DFT results

formula	space group	case	theory	cleavage energy [J/m^2]
orthorhombic arsenic	-	ultrathin sheet, 1-layer-thick film	DFT (LDA)	0.49
rhombohedral InSbTe3	R3m, rhombohedral	ultrathin sheet, 3 monolayers	PBE+D3(BJ)	0.49